one Cu atom on free-standing monolayer h-BN with a 21.8° tilt boundary of pentagons and heptagons, with B-B bonds
functional: RPBE on r2SCAN+rVV10 geometries
remark: the same calculation in r2SCAN+rVV10 missed its lab check
E_b at the lowest-energy site, relative to the free atom (positive = bound): 0.66 eV
transition-state energy for penetration relative to the free atom: 2.62 eV
relative energy of the deepest site (zero: adatom on pristine sheet): -0.78 eV
energy difference between the penetration transition state and an adatom on the pristine sheet, positive if the transition state is higher: 2.51 eV

Al (Fm-3m), Ru-H pair (Ru on Al's site and interstitial H), 108-site supercell, 1.68 Å apart, sharing 4 host neighbours, H beside 5 Al
functional: RPBE on rescaled r2SCAN geometries
remark: not checked against measurements; takes r2SCAN's k-mesh correction, which is too large for this functional
binding energy E_b (positive values indicate an attractive interaction): -0.052 eV

isolated Cs atom on defective free-standing ML 1H-MoS2 (one V_S, upper S sublayer)
functional: r2SCAN+rVV10
remark: this method missed its lab check
E_b at the lowest-energy site, relative to the free atom (positive = bound): 3.29 eV
transition-state energy for penetration relative to the free atom: 8.69 eV
most favourable site energy per Cs atom relative to bulk Cs: -2.52 eV
ΔE_TS for passing through the sheet (ref. bulk Cs): 9.46 eV
relative energy of the deepest site (zero: adatom on pristine sheet): -1.12 eV
energy difference between the penetration transition state and an adatom on the pristine sheet, positive if the transition state is higher: 10.86 eV

one F atom on defective freestanding ML h-BN (single V_B)
functional: RPBE-D3(0) on r2SCAN+rVV10 geometries
remark: barely checked against measurements; a lower state that displaces an atom of the sheet isn't counted
E_b (most stable site, vs. free atom, positive when bound): 2.91 eV
energy relative to ½ F2 (at its deepest site): -1.93 eV
energy relative to an adatom on the pristine sheet (at its deepest site): -1.11 eV

one indium atom on an unsupported, defect-free monolayer of 1T-HfSe2
functional: rev-vdW-DF2 on r2SCAN+rVV10 geometries
remark: the same calculation in r2SCAN+rVV10 missed its lab check
E_b at the lowest-energy site, relative to the free atom (positive = bound): 2.21 eV

one Bi atom on free-standing graphene with a four-atom vacancy (one C plus its three nearest neighbours removed) whose 6 rim atoms each carry one H
functional: HSE06+rVV10 on r2SCAN+rVV10 geometries
remark: the same calculation in r2SCAN+rVV10 missed its lab check; may not be converged
E_b at the lowest-energy site, relative to the free atom (positive = bound): 0.52 eV
transition-state energy for penetration relative to the free atom: 0.86 eV
relative energy of the deepest site (zero: adatom on pristine sheet): -0.32 eV
energy difference between the penetration transition state and an adatom on the pristine sheet, positive if the transition state is higher: 1.06 eV

one Li atom on free-standing monolayer 1H-MoS2 with a 21.8° tilt boundary of pentagons and heptagons, with S-S bonds
functional: HSE06+rVV10 on r2SCAN+rVV10 geometries
remark: the same calculation in r2SCAN+rVV10 missed its lab check
E_b at the lowest-energy site, relative to the free atom (positive = bound): 3.19 eV
transition-state energy for penetration relative to the free atom: -2.01 eV
relative energy of the deepest site (zero: adatom on pristine sheet): -1.27 eV
energy difference between the penetration transition state and an adatom on the pristine sheet, positive if the transition state is higher: -0.08 eV

one Ru atom on suspended single-layer 1H-WS2 containing one W vacancy
functional: RPBE on r2SCAN+rVV10 geometries
remark: the same calculation in r2SCAN+rVV10 missed its lab check
E_b at the lowest-energy site, relative to the free atom (positive = bound): 9.29 eV
transition-state energy for penetration relative to the free atom: -4.51 eV
relative energy of the deepest site (zero: adatom on pristine sheet): -7.36 eV
energy difference between the penetration transition state and an adatom on the pristine sheet, positive if the transition state is higher: -2.58 eV

isolated Ni atom on defective free-standing ML 1H-WSe2 (one V_Se, upper Se sublayer)
functional: HSE06+rVV10 on r2SCAN+rVV10 geometries
remark: the same calculation in r2SCAN+rVV10 missed its lab check
E_b at the lowest-energy site, relative to the free atom (positive = bound): 3.60 eV
relative energy of the deepest site (zero: adatom on pristine sheet): -1.81 eV

Al/1T-PtS2 monolayer with one upper-face S monovacancy (one Al atom, no substrate)
functional: RPBE on r2SCAN+rVV10 geometries
remark: the same calculation in r2SCAN+rVV10 missed its lab check; a lower state that displaces an atom of the sheet isn't counted
E_b at the lowest-energy site, relative to the free atom (positive = bound): 3.01 eV
relative energy of the deepest site (zero: adatom on pristine sheet): -1.73 eV

Ti single atom + V_S(top) + V_S(bottom), same column, in free-standing 1H-NbS2 monolayer
functional: RPBE on rev-vdW-DF2 geometries
remark: the same calculation in r2SCAN+rVV10 missed its lab check; a lower state that displaces an atom of the sheet isn't counted
E_b at the lowest-energy site, relative to the free atom (positive = bound): 5.55 eV
relative energy of the deepest site (zero: adatom on pristine sheet): 0.71 eV

Cr adatom on free-standing graphene with a 21.8° tilt grain boundary of pentagon-heptagon pairs
functional: RPBE on r2SCAN+rVV10 geometries
remark: the same calculation in r2SCAN+rVV10 missed its lab check
E_b at the lowest-energy site, relative to the free atom (positive = bound): 0.22 eV
transition-state energy for penetration relative to the free atom: 4.06 eV
relative energy of the deepest site (zero: adatom on pristine sheet): -0.27 eV
energy difference between the penetration transition state and an adatom on the pristine sheet, positive if the transition state is higher: 4.02 eV

copper (Cu) (Fm-3m), substitutional P-P pair on Cu sites, separated by 3.11 Å, their lattice sites by 2.53 Å, 4 host atoms adjacent to both, 108-site supercell
functional: PBEsol on rescaled r2SCAN geometries
remark: the same calculation in r2SCAN missed its lab check on indium's pairs in Cu and Ag
binding energy E_b (positive values indicate an attractive interaction): -0.111 eV

one sodium atom on an unsupported, defect-free monolayer of 1T-PtSe2
functional: RPBE on r2SCAN+rVV10 geometries
remark: the same calculation in r2SCAN+rVV10 missed its lab check
E_b at the lowest-energy site, relative to the free atom (positive = bound): 1.22 eV
transition-state energy for penetration relative to the free atom: 2.53 eV

Rh adatom on free-standing graphene with a 21.8° tilt grain boundary of pentagon-heptagon pairs
functional: HSE06+rVV10 on r2SCAN+rVV10 geometries
remark: the same calculation in r2SCAN+rVV10 missed its lab check
E_b at the lowest-energy site, relative to the free atom (positive = bound): 1.65 eV
transition-state energy for penetration relative to the free atom: 4.43 eV
relative energy of the deepest site (zero: adatom on pristine sheet): -0.38 eV
energy difference between the penetration transition state and an adatom on the pristine sheet, positive if the transition state is higher: 5.70 eV

isolated Cu atom on defective free-standing ML 1H-WS2 (one V_S, upper S sublayer)
functional: r2SCAN+rVV10
remark: this method missed its lab check
E_b at the lowest-energy site, relative to the free atom (positive = bound): 3.11 eV
transition-state energy for penetration relative to the free atom: 2.46 eV
most favourable site energy per Cu atom relative to bulk Cu: 1.03 eV
ΔE_TS for passing through the sheet (ref. bulk Cu): 6.60 eV
relative energy of the deepest site (zero: adatom on pristine sheet): -1.66 eV
energy difference between the penetration transition state and an adatom on the pristine sheet, positive if the transition state is higher: 3.91 eV